r2SCAN+rVV10 run on densified amorphous SiO2, reaction Si-O + H2O → Si-OH + H-O of one molecule with one Si-O bond, at one 1.62 Å bond picked for a low transition state, with the attacked Si bonded to 4 O, and the leaving O to 2 Si at an angle of 138° to the bond, before the molecule comes (remark: the glass is a bond-switching model) finished: Bader charge of the attacked Si = 3.26 e, Bader charge of the leaving O = -1.62 e
r2SCAN+rVV10 run on borophosphosilicate glass (Si₂₈B₆P₄O₇₅, B:P:Si = 3:2:14), reaction Si-O + H2O → Si-OH + H-O of one molecule with one Si-O bond, single site picked for low TS energy, d(Si–O) = 1.62 Å, attacked Si coordination 4 O, leaving O coordination 2 Si, ∠Si–O–Si = 144°, results at the TS (remark: the glass is a bond-switching model) finished: Bader charge of the attacked Si = 3.26 e, Bader charge of the leaving O = -1.55 e, Bader charge of the molecule's O = -1.44 e, Bader charge of the transferred H = 0.66 e